When YNiGa2 [Cmcm] is calculated with r2SCAN meta-GGA, the density is 6.95 g/cm³, the energy above competing phases is 14 meV/atom, the cohesive energy is 4.31 eV/atom and the states at Fermi level is 0.35 per eV per atom.